Simulation summary

polar orthorhombic (Pca21) ZrO₂ with Ba on 6.25% of the cation sites and W on 6.25% of the cation sites, stress-free, one quasi-random Zr28Ba2W2O64 cell, single domain, axis 1 the long one and 3 along the polarization as counted from fluorite; LDA (remark: not checked against measurements); stiffness coefficient C44: 73 GPa; stiffness coefficient C55: 72 GPa; stiffness coefficient C66: 107 GPa